Compound & Functional & Remark & Result \\
\hline
Al-terminated θ-CuAl2(001) surface with one Al atom at 2.3 Å depth replaced by Ta & r2SCAN+rVV10 on rescaled rev-vdW-DF2 geometries & the same calculation in rev-vdW-DF2 missed its lab check on pure metals & E_f(Ta_Al) with respect to solid Ta and Al 0.53 eV; impurity segregation energy, E(this site) − E(same site type 4.7 Å deep) 0.17 eV \\
substitutional Pt on one Si site 4.4 Å below the Si-terminated (112) surface of tetragonal WSi2 & r2SCAN+rVV10 on rescaled rev-vdW-DF2 geometries & the same calculation in rev-vdW-DF2 missed its lab check on pure metals & E_f(Pt_Si) with respect to solid Pt and Si 2.12 eV \\
one P solute atom at a top-plane substitutional site of the Rh(211) stepped surface & BEEF-vdW on rescaled rev-vdW-DF2 geometries & the same calculation in rev-vdW-DF2 missed its lab check on pure metals & ΔE for host + PH3(g) → host with P in place of one Rh + 3/2 H2(g) + Rh(s) -2.33 eV; impurity segregation energy, E(this site) − E(same site type 4.5 Å deep) -2.09 eV \\
Ir(111) with one Ir atom 2.2 Å below the surface replaced by As & RPBE on rescaled rev-vdW-DF2 geometries & the same calculation in rev-vdW-DF2 missed its lab check on pure metals & ΔE for host + AsH3(g) → host with As in place of one Ir + 3/2 H2(g) + Ir(s) 0.85 eV; impurity segregation energy, E(this site) − E(same site type 4.4 Å deep) -0.34 eV \\